An O atom (neighbours In at 2.06 Å (which has 5 O), In at 2.07 Å (6 O), In at 2.13 Å (5 O)) in amorphous mixed oxide of indium, gallium and zinc in the atomic proportions 3:2:1 (defect-free, quenched sample 6, 1 eV broadening, energy scale calibrated to ZnO's measured peak) was studied in LAK with a full core hole on r²SCAN geometries (remark: not checked against measurements; a learned potential made the glass), where its O K-edge absorption cross section at the 1st of 3 peaks equals 0.94 Mb, its oxygen K-edge photoabsorption cross section at peak 2 of 3 equals 0.63 Mb and its maximum cross-section of the 3rd of 3 peaks in the O K-edge absorption spectrum equals 0.70 Mb.

Within PBE0-D3(BJ)/SMD//B3LYP-D4 with 12 explicit outer waters, the aqueous equilibrium [Y(NH2OH)(H2O)7]³⁺ ⇌ [Y(NH2O)(H2O)6]²⁺ + H2O + H⁺ (ligand, in any protonation state: hydroxylamine) (remark: the same calculation in ωB97M-V/SMD missed its lab check; the method's mean absolute error on like measurements is 2.2 log units) is found to have an acid dissociation exponent at 25 °C of 5.0.

Within HSE06, a Mg_Al-Li_Al pair in AlN (charge 0, spin 3/2, about Cs symmetry, nucleus: N with 2 Al at 1.86 Å, 1 Li at 1.97 Å and 1 Mg at 2.08 Å, with the most spin) is found to have a ¹⁴N isotropic hyperfine coupling constant of 6.19 MHz, a dipolar hyperfine coupling T of ¹⁴N (A∥ = A_iso + 2T) of 11.4 MHz, a ¹⁴N quadrupole coupling constant e²qQ/h of 5.74 MHz, a quadrupolar asymmetry parameter ηQ of 0.16, a local spin population from Voronoi analysis of 0.755 electrons and a site-projected net spin of s character (PAW sphere) of 0.016 electrons.

CH2C(CH2)NC(CH2)N* dissociation to CH2C(CH2)N* and CH2CN* on the mixed Ni/Si termination of NiSi(010) (b < a < c setting) was studied in harmonic transition-state theory on optB88-vdW//rev-vdW-DF2 (remark: the same calculation in rev-vdW-DF2 missed its lab check on barriers; the surface itself rearranges; the barrier may be too low, as DFT didn't follow the whole path), where its log10 of the forward rate constant in s⁻¹ at 200 °C equals 7.0, its log10 of the forward rate constant in s⁻¹ at 300 °C equals 8.2 and its log10 of the forward rate constant in s⁻¹ at 400 °C equals 9.1.

A surface N atom (bonded to 3 Si, and to Al of the adsorbate; 1.5 Å below the adsorbate-free surface's top heavy atom) beside the adsorbed product of the step AlMe2(OiPr) → AlMe(OiPr)* + Me* on pristine β-Si3N4(0001) (coverage 0.67 per nm²) was studied in HSE06 ΔSCF on r²SCAN+rVV10 geometries (remark: its lab check passed, but had no case like this; the surface is metastable, as it has a lower form; the product may have lower forms), where its N 1s BE (vs. E_vac of the adsorbate-free surface, one-point calibration to experiment) equals 402.90 eV and its ΔBE(N 1s) vs. the substrate peak equals 0.24 eV.

AlH3(N(CH3)3) adsorbed on Al-terminated RuAl(100) precovered with 3.1 (Cp) per nm² (1.61 nm² cell) was studied in rev-vdW-DF2, where its sum of net atomic Bader charges over the adsorbate equals -0.75 e, its work function change upon adsorption, ΔΦ equals -0.58 eV and its highest harmonic vibrational frequency of the adsorbate equals 3071 cm^-1.

Within r²SCAN, a Zn atom (neighbours O at 1.89 and 1.95 Å; nearest metal Zn at 2.65 Å; 2.07 Å from the defect) with the most spin in its sphere at an O vacancy holding one H (charge 0; as H on metal; the missing O was bonded to 4 Zn; nearest metals Zn at 1.9 Å, Zn at 2.0 Å, Zn at 2.1 Å, Zn at 2.4 Å and Zn at 3.6 Å) in amorphous GaZnO_x (Ga/Zn = 1/5) (remark: not checked against measurements; a learned potential made the glass; the isotropic part lacks core polarization; this form is never the stable one in HSE06) is found to have a ⁶⁷Zn isotropic hyperfine parameter A_iso of 436 MHz, a principal value of A(⁶⁷Zn) with the smallest magnitude of 424 MHz, an intermediate-magnitude principal component of the zinc-67 hyperfine interaction of 428 MHz and a largest-magnitude principal value of the ⁶⁷Zn hyperfine tensor of 456 MHz.

Within LDA on r²SCAN+rVV10 geometries, an MFM capacitor at V = 0 (film: Pca21 ZrO2 (001), both electrodes: Mo (110)) (8 cation planes thick, bcc Mo strained to fit the film, abrupt single-domain model, polarization counted from cubic fluorite, with 1/2 O added for each outermost cation at its top interface) (remark: not checked against measurements) is found to have an average electron barrier of the two contacts, poled up minus poled down of 0.03 eV and an energy per unit area for upward polarization relative to downward of -0.14 J/m2.

the aqueous cleavage of the Ge-Si bond of GeH3-SiH3 (a cluster model of SiGe) by water (helped by H3PO4) (3 further explicit waters, etchant at 1 mol/L, direct path with no adduct) was studied in r²SCAN-D4/SMD//B3LYP-D4 (remark: this method missed its lab check), where its complexation free energy at 25 °C (reactant complex minus separated reactants) equals 28.8 kJ mol⁻¹, its G_rel of the TS (Ge–O formation + Ge–Si scission + 2 H transfers, 25 °C, zero at isolated reactants) equals 179.5 kJ mol⁻¹ and its Gibbs free energy change from the separated reactants to the product complex at 25 °C equals 31.0 kJ mol⁻¹.

Within DD-r²SCAN, Fe_Ti in rutile (TiO2) (net spin 5 μB at charge -1 and 4 μB at charge -2) (remark: depends on the cell's size) is found to have an ε(−1/−2) − Ev of 2.77 eV and an Ec − ε(−1/−2) of 0.70 eV.

Vacancy-mediated aluminum diffusion in Ni2Si (space group Pnma, No. 62) (on Ni's site, paired with a vacancy of Ni, axes b < a < c) was studied in optB86b-vdW on r²SCAN geometries (remark: the same calculation in r2SCAN missed its lab check), where its activation energy of diffusion at a fixed vacancy concentration equals 1.11 eV.

Within optB88-vdW//rev-vdW-DF2, the reaction HCOOH* → HCOO* + H* on Ir(111) precovered with 1.2 (EtCp) per nm² (1.61 nm² cell) (remark: not checked against measurements) is found to have a ΔE_rxn (species adsorbed separately) of -0.60 eV.